First-principles data

In3P2As (P-3m1), +1% uniaxial strain along [0001] / hybrid DFT (HSE06) / calculated E$_{gap}$: 0.0 eV
KRbCl2F2 (Cmcm) / DFT (PBEsol) / formation energy: -1.9 eV atom⁻¹
SnMoS$_4$ (#8) / HISS+SOC / mean density of states in a window of roughly ±0.2 eV centred on E$_F$: 0.231 states/eV per atom
Cs2SrCaH6 (Fm-3m) / BEEF-vdW / average volume per atom: 22 Å³/atom
Ca$_2$Au$_2$PSb (#156), pressurized to 2 GPa / vdW-DF-cx / mean density of states in a window of roughly ±0.2 eV centred on E$_F$: 0.148 states/eV per atom
HfZrMo2 (P4/mmm) / PET-OMAD-S (machine-learned potential) / formation energy: 0.0 eV atom⁻¹
PtSn (#194), lattice fixed to that of TiSn / SOGGA (remark: doubtful: it relaxed to a cell whose proportions differ from the given one's by over 8%; without LO-TO splitting) / highest Γ-point phonon frequency: 151 cm⁻¹
RhTeS2 (C2/m), +2.4% biaxial strain in the (001) plane, other dimensions held / DFT (r2SCAN) / calculated E$_{gap}$: 0.0 eV
Au$_6$AgPd (#65) / DFT (r2SCAN) / ρ: 16.93 g/cm^3 / average nearest-neighbor distance ⟨d$_{NN}$⟩: 2.876 angstrom / a-axis length: 5.776 angstrom / lattice parameter b: 8.214 angstrom / unit cell dimension c: 5.774 angstrom / average of the 12 shortest interatomic distances from the Pd site: 2.890 angstrom
IrRu$_2$ (#71) / DFT (r2SCAN) / electron-phonon coupling constant λ: 0.636 / mean free path of electrons at 300 K: 5.696 nm
Hf$_2$Co (#140) / MACE-MPA-0 (machine-learned potential) / average volume per atom: 18 Å³/atom
Cd$_2$Zn$_5$Se$_7$ (#160) / hybrid DFT (HSE06) / calculated smallest valence-to-conduction band gap at the same k-point: 1.830 eV
Na4BaP2 (R-3m) / MVS / calculated smallest valence-to-conduction band gap at the same k-point: 1.833 eV
YNiCuZn (R3m) / DFT-LDA (remark: doubtful: it includes the strain energy of another functional's geometry) / formation energy: -0.3 eV atom⁻¹
NaHgSbTe$_4$ (#82) / HSE12s / lowest optical phonon frequency at Γ (imaginary shown as negative): 20.41 cm⁻¹
Hf$_4$N (#221), uniaxial [001] strain of -0.75% / SCAN+rVV10 / average volume per atom: 18 Å³/atom
yttrium palladium borocarbide (YPd$_2$B$_2$C) (#139) / DFT (PBEsol) / ρλ along the c-axis: 9.738 10⁻¹⁶ Ω m²
TaPt2 (Cmcm), +3% shear strain between [001] and [100] / hybrid DFT (HSE06) (remark: without LO-TO splitting) / highest Γ-point phonon frequency: 185 cm⁻¹
BeZn$_2$S$_3$ (#156) / AK13 / harmonic mean of the directional hole effective masses: 0.598 m0
Zr$_2$GeTiO$_8$ (#82), lattice fixed to that of Zr$_2$GeSiO$_8$ / HSE06+BSE / lowest direct exciton binding energy: 0.675 eV / spectral position of the lowest-energy bright exciton: 4.669 eV / refractive index at λ = 589 nm from the Bethe–Salpeter equation: 2.300
BaPdCuGa (#160), (0001)-plane biaxial strain: -1.5% / rev-vdW-DF2 (remark: doubtful) / total energy per atom referenced to zero strain: 4.833 meV atom⁻¹
YInSe$_2$ (#160) / PET-OMat-S (machine-learned potential) / c$_{44}$: 14.72 GPa / Hill-averaged Poisson ratio: 0.284 / longitudinal sound velocity v$_l$ (polycrystalline): 3.412 km s⁻¹ / transverse sound velocity v$_t$ of the polycrystalline aggregate: 1.874 km s⁻¹ / Debye characteristic temperature from elastic data: 202.2 K
Zr3C (C2/m) / hybrid DFT (HSE06) / average volume per atom: 19 Å³/atom
HfRuNiSi$_2$ (#119) / PBEsol+SOC / calculated E$_{gap}$: 0.0 eV
HfTiFe$_4$ (#216) / r2SCAN+rVV10 (remark: doubtful) / calculated E$_{gap}$: 0.0 eV
Sn5Pb3O12 (P1) / MACE-MPA-0 (machine-learned potential) / formation energy: -1.4 eV atom⁻¹
Sr2OsO6 (P-3) / r2SCAN+D3(BJ) / formation energy: -2.1 eV atom⁻¹
ZrSnO$_4$ (#65), pressurized to 8 GPa / hybrid DFT (HSE06) (remark: without LO-TO splitting) / highest Γ-point phonon frequency: 818 cm⁻¹
cesium potassium antimonide (CsK$_2$Sb) (#225), (001)-plane biaxial strain: -3% / DFT (r2SCAN) / ρ: 3.535 g/cm^3 / average nearest-neighbor distance ⟨d$_{NN}$⟩: 3.706 angstrom / shortest center-to-vertex distance in the K coordination polyhedron: 3.706 angstrom / maximum first-shell K–neighbour separation r$_{max}$: 3.706 angstrom / relative change in the (001) interplanar spacing: 2.792 %
CsKZn$_2$P$_2$ (#164) / PET-OMat-S (machine-learned potential) (remark: without LO-TO splitting) / highest Γ-point phonon frequency: 297 cm⁻¹
K$_2$Mg$_2$AsSb (#99) / DFT (r2SCAN) / ρ: 3.052 g/cm^3 / average nearest-neighbor distance ⟨d$_{NN}$⟩: 3.040 angstrom / a-axis length: 4.681 angstrom / unit cell dimension c: 8.033 angstrom / average of the 13 shortest interatomic distances from the K site: 3.751 angstrom
Ni$_2$Zn$_2$Ge (#164) / PET-OMat-S (machine-learned potential) / average volume per atom: 14 Å³/atom